formula & symmetry & case & functional & remark & result \\
\hline
rutile SnO2 & P42/mnm & P on O's site, charge +3, P relaxed off the site, like an interstitial beside a vacancy, no free-carrier scattering, 1e20 defects/cm³ & HSE06 (partly with r²SCAN force constants) + T-matrix and Boltzmann transport & the same calculation in r2SCAN missed its lab check on dopants that give free carriers & mean phonon-defect scattering rate from the mass change alone (1.5 THz) 0.011 ns⁻¹; mean phonon-defect scattering rate from the mass change alone (2 THz) 0.035 ns⁻¹; mean phonon-defect scattering rate from the mass change alone (3 THz) 0.16 ns⁻¹; mean phonon-defect scattering rate from the mass change alone (4 THz) 0.99 ns⁻¹; mean phonon-defect scattering rate from the mass change alone (6 THz) 21 ns⁻¹; mean phonon-defect scattering rate from the mass change alone (8 THz) 10 ns⁻¹ \\
thermal ALD of Rh on Rh(100) from RhCp(CO)2, then H2O & - & doses: 10 Pa for 2 s then 100 Pa for 10 s, with 5 s purges & a mean-field microkinetic model on r²SCAN+rVV10//rev-vdW-DF2 (worse than guessing on published processes) & this model missed its lab check; the precursor already loosens a ligand as it lands; the model has no sink for the precursor's carbon, so any that stays limits growth; no sign that the precursor is stable; saturation is unsure, as dense layers rebuild the surface; the window has gaps & highest temperature of the ALD window (scanned from 50 to 400 °C) 400 °C \\